Computed values

We ran r2SCAN with semicore states on an O atom (bonded to 3 In and 1 Zn at 2.02 to 2.34 Å) in amorphous form of InGaZnO4 (defect-free, quenched sample 5) (remark: such values missed their lab check; a learned potential made the glass) and found that its nuclear quadrupole coupling constant C_Q of ¹⁷O is 2.12 MHz.